DFT results

| compound | space group | functional | remark | bulk modulus [GPa] | measured |
|---|---|---|---|---|---|
| La2Pt2O3N | Fmmm | HSE06 | - | 160 | - |
| Ni2AuIn | P4/mmm | SevenNet-l3i5 (machine-learned potential) | - | 136 | - |
| Ta3Mn2 | R-3m | PET-OMat-S (machine-learned potential) | - | 215 | - |
| BaLa2Ag3 | P4/mmm | GGA-PBEsol | - | 45 | - |
| Cd2HgZnS4 | P-4m2 | Stillinger-Weber (force field) | - | 69 | - |
| CaZrO3 | R3c | GGA-PBEsol | - | 154 | CaZrO3 (Pnma): bulk modulus 154 GPa |
| TiMo3C2N2 | P-3m1 | MACE-MPA-0 (machine-learned potential) | - | 337 | - |
| Zr3CuZn2 | P4/mmm | GGA-PBEsol | - | 121 | - |
| HgInPTe | R3m | GGA-PBEsol | - | 52 | - |
| RbTlIn2Cl4 | P2/m | GGA-PBEsol | - | 22 | - |
| MgLaPd2Ge | I-4m2 | GGA-PBEsol | - | 97 | - |
| VHgBr4 | C2/m | HSE06+D3(BJ) | not the ground state | 26 | - |